Computed values

| Crystal | Space group | Case | Theory | Remark | Substitution energy [eV] |
|---|---|---|---|---|---|
| Y3Si2I | P-3m1 | Sb substituting for Si, 1 in 8 | PBE | doubtful: it includes the strain energy of another functional's geometry | -1.06 |